First-principles data

1. hexagonal InSnSb [P63mc]: r²SCAN+rVV10 (remark: metallic, and in good metals electrons carry most of the heat) K/G 1.75, vl 3.23 km s⁻¹, vt 1.84 km s⁻¹, mean sound speed 2.04 km s⁻¹, T_Debye 198 K, minimum lattice contribution to the thermal conductivity 0.41 W/mK
2. monoclinic K3La(PO4)2 [P21/m]: r²SCAN K/G 2.25, vl 4.96 km s⁻¹, vt 2.62 km s⁻¹, mean sound speed 2.93 km s⁻¹, T_Debye 357 K, minimum lattice contribution to the thermal conductivity 0.95 W/mK
3. orthorhombic CaCuZn3 [Cmcm]: r²SCAN (remark: metallic, and in good metals electrons carry most of the heat) K/G 3.70, vl 4.01 km s⁻¹, vt 1.79 km s⁻¹, mean sound speed 2.02 km s⁻¹, T_Debye 229 K, minimum lattice contribution to the thermal conductivity 0.62 W/mK
4. tetragonal Li2EuGeS4 [I-42m]: r²SCAN K/G 1.70, vl 4.67 km s⁻¹, vt 2.68 km s⁻¹, mean sound speed 2.98 km s⁻¹, T_Debye 324 K, minimum lattice contribution to the thermal conductivity 0.74 W/mK
5. K2ThMo3O12 [C2/c]: r²SCAN K/G 1.74, vl 3.83 km s⁻¹, vt 2.18 km s⁻¹, mean sound speed 2.42 km s⁻¹, T_Debye 290 K, minimum lattice contribution to the thermal conductivity 0.73 W/mK
6. PdSnS4 [P2/m]: r²SCAN+rVV10 K/G 1.66, vl 3.99 km s⁻¹, vt 2.30 km s⁻¹, mean sound speed 2.56 km s⁻¹, T_Debye 278 K, minimum lattice contribution to the thermal conductivity 0.64 W/mK
7. monoclinic C8H8BF2LiN2O4 [P21/m]: r²SCAN+rVV10 K/G 2.28, vl 4.00 km s⁻¹, vt 2.10 km s⁻¹, mean sound speed 2.35 km s⁻¹, T_Debye 325 K, minimum lattice contribution to the thermal conductivity 0.98 W/mK
8. rhombohedral Bi2MgFeO6 [R3]: r²SCAN+U K/G 1.95, vl 5.00 km s⁻¹, vt 2.76 km s⁻¹, mean sound speed 3.07 km s⁻¹, T_Debye 394 K, minimum lattice contribution to the thermal conductivity 1.1 W/mK
9. monoclinic SrPb2Br6·5H2O [C2/c]: r²SCAN K/G 2.24, vl 2.81 km s⁻¹, vt 1.49 km s⁻¹, mean sound speed 1.66 km s⁻¹, T_Debye 194 K, minimum lattice contribution to the thermal conductivity 0.49 W/mK
10. hexagonal HfZrAu2Ga2 [P-6m2]: r²SCAN (remark: metallic, and in good metals electrons carry most of the heat) K/G 1.96, vl 4.44 km s⁻¹, vt 2.45 km s⁻¹, mean sound speed 2.73 km s⁻¹, T_Debye 308 K, minimum lattice contribution to the thermal conductivity 0.75 W/mK
11. orthorhombic ZrPdP [Pnma]: r²SCAN (remark: metallic, and in good metals electrons carry most of the heat) K/G 2.40, vl 5.86 km s⁻¹, vt 3.03 km s⁻¹, mean sound speed 3.40 km s⁻¹, T_Debye 402 K, minimum lattice contribution to the thermal conductivity 1.0 W/mK
12. monoclinic Ta2SiTe4 [P21/c]: r²SCAN+rVV10 K/G 1.47, vl 3.11 km s⁻¹, vt 1.85 km s⁻¹, mean sound speed 2.05 km s⁻¹, T_Debye 207 K, minimum lattice contribution to the thermal conductivity 0.44 W/mK
13. monoclinic Ti2NiSb [P21/m]: r²SCAN (remark: metallic, and in good metals electrons carry most of the heat) K/G 2.34, vl 5.48 km s⁻¹, vt 2.86 km s⁻¹, mean sound speed 3.20 km s⁻¹, T_Debye 370 K, minimum lattice contribution to the thermal conductivity 0.94 W/mK
14. Rb2TcI4Br2 [C2/m]: r²SCAN+rVV10 K/G 2.21, vl 2.28 km s⁻¹, vt 1.21 km s⁻¹, mean sound speed 1.36 km s⁻¹, T_Debye 121 K, minimum lattice contribution to the thermal conductivity 0.24 W/mK
15. tetragonal Sc5Si3 [I4/mcm]: r²SCAN (remark: metallic, and in good metals electrons carry most of the heat) K/G 1.77, vl 6.82 km s⁻¹, vt 3.87 km s⁻¹, mean sound speed 4.30 km s⁻¹, T_Debye 478 K, minimum lattice contribution to the thermal conductivity 1.1 W/mK
16. trigonal MgO [P3m1]: r²SCAN K/G 2.40, vl 8.31 km s⁻¹, vt 4.30 km s⁻¹, mean sound speed 4.81 km s⁻¹, T_Debye 628 K, minimum lattice contribution to the thermal conductivity 1.8 W/mK [experiment: MgO (Fm-3m): longitudinal speed of sound 9.692 km/s, transverse speed of sound 5.9974 km/s, Debye temperature 945 K (300 K, from elastic constants)]